Simulation summary

[r²SCAN] aluminum phosphide AlP (space group #216), in tension along [100], other stresses relaxed (remark: past the first instability in r2SCAN): d_min(Al–P) at peak stress (neighbor pairs of the unstrained lattice) = 2.62 Å, maximum Al–P bond length at peak stress (bonds as defined in the unstrained crystal) = 2.62 Å